Calculated properties

Compound	Case	Theory	Remark	Isotropic ⁸⁹Y hyperfine coupling a [MHz]	Axial ⁸⁹Y hyperfine coupling b (A∥ = a + 2b) [MHz]
C-type Y2O3	Hf_Y defect, charge 0, spin 1/2, on the Y site with 6 O at a mean 2.28 Å, about C1 symmetry, nucleus: Y with 6 O at 2.24 to 2.38 Å, 3.82 Å from the atom with the most spin	r2SCAN on HSE06 geometries	hardly checked against measurements for such a metal; the orbital term is left out, and may be large; the isotropic part lacks core polarization	-28.3	-3.48